compound, space group, case, method, ΔE_sub [eV]
Co₂Al₅, "P6₃/mmc, #194", "Ge at the Al position (next to 10 Al and 3 Co), 1 of 20 replaced", PET-OMat-S (machine-learned potential), 0.72
La₃TiPd₁₂, "P4/mmm, #123", "Sr at the La position (site 1 of 2), 1 of 6 replaced", PET-MAD-S 1.6 (machine-learned potential), 1.39